{"formula": "cubic perovskite caesium cadmium fluoride", "sg": "Pm-3m, no. 221", "xc": "DFT (r2SCAN)", "formation energy [eV atom⁻¹]": -2.73}
{"formula": "CeCo5P3", "sg": "Cmcm, no. 63", "xc": "DFT-PBE", "formation energy [eV atom⁻¹]": -0.81}